Simulation summary

Within r2SCAN, the Heusler Fe2GeMn(1 0 0) surface is found to have a γ_surf of 2.00 J/m2.
the Al6Lu17MoO36(0 0 1) surface in P1 was studied in r2SCAN, where its γ_surf equals 1.49 J/m2.